At the DFT (PBEsol) level, YFeNiPt3 in P-6m2 (remark: doubtful: the cell and its end members may not have kept one structure) shows an YFeNi4–YFePt4 mixing energy (P-6m2 endmembers as reference) of -73.42 meV atom⁻¹.